Computed values

[r2SCAN] AuCa2Sr3 (Immm, #71): mean Bader charge (Sr) = 1.03 e, mean Bader charge (Ca) = -0.48 e, mean Bader charge (Au) = -2.14 e
[r2SCAN+rVV10] Sr3AsN (Imma, #74): mean Bader charge (Sr) = 1.37 e, mean Bader charge (As) = -2.07 e, mean Bader charge (N) = -2.04 e
[r2SCAN] ordered TiGe1.5Si0.5 (C2221, #20): mean Bader charge (Ti) = 1.27 e, mean Bader charge (Ge) = -0.64 e, mean Bader charge (Si) = -0.62 e
[r2SCAN] In2CuSr (Cmcm, #63): mean Bader charge (Sr) = 1.35 e, mean Bader charge (Cu) = -0.60 e, mean Bader charge (In) = -0.37 e
[r2SCAN] Ga4Ru2Zr3 (C2/m, #12): mean Bader charge (Zr) = 1.51 e, mean Bader charge (Ru) = -1.12 e, mean Bader charge (Ga) = -0.57 e
[r2SCAN] VNb6Ti (Cmmm, #65): mean Bader charge (Ti) = 0.88 e, mean Bader charge (Nb) = -0.17 e, mean Bader charge (V) = 0.13 e
[r2SCAN] AlGa2Ir2FeTi3 (Amm2, #38): mean Bader charge (Ti) = 1.44 e, mean Bader charge (Fe) = -1.22 e, mean Bader charge (Ir) = -2.16 e, mean Bader charge (Ga) = -0.15 e, mean Bader charge (Al) = 1.52 e
[r2SCAN] Al4Au8Ca (I4/mmm, #139): mean Bader charge (Ca) = 1.47 e, mean Bader charge (Au) = -1.11 e, mean Bader charge (Al) = 1.86 e
[r2SCAN] Ti4AuC2S (P-6m2): mean Bader charge (Ti) = 1.62 e, mean Bader charge (Au) = -1.11 e, mean Bader charge (C) = -2.04 e, mean Bader charge (S) = -1.29 e
[r2SCAN+rVV10] AuAsO4 (Cc): mean Bader charge (Au) = 1.29 e, mean Bader charge (As) = 2.74 e, mean Bader charge (O) = -1.01 e
[r2SCAN] Hg3Sr (P63/mmc, #194): mean Bader charge (Sr) = 1.43 e, mean Bader charge (Hg) = -0.48 e
[r2SCAN+rVV10] InK2Cl4F (P4/mmm, #123): mean Bader charge (K) = 0.88 e, mean Bader charge (In) = 1.88 e, mean Bader charge (Cl) = -0.71 e, mean Bader charge (F) = -0.80 e
[r2SCAN] ZnIrRhY2 (Imm2, #44): mean Bader charge (Y) = 1.66 e, mean Bader charge (Rh) = -1.42 e, mean Bader charge (Ir) = -1.86 e, mean Bader charge (Zn) = -0.04 e
[r2SCAN] Ca3Ag2In4 (C2/m): mean Bader charge (Ca) = 1.37 e, mean Bader charge (Ag) = -0.84 e, mean Bader charge (In) = -0.61 e
[r2SCAN] Ta4Fe5Zn (P4/mmm): mean Bader charge (Ta) = 0.86 e, mean Bader charge (Fe) = -0.66 e, mean Bader charge (Zn) = -0.12 e
[r2SCAN+rVV10] Sn4GaTe5 (Immm, #71): mean Bader charge (Ga) = 0.47 e, mean Bader charge (Sn) = 0.68 e, mean Bader charge (Te) = -0.64 e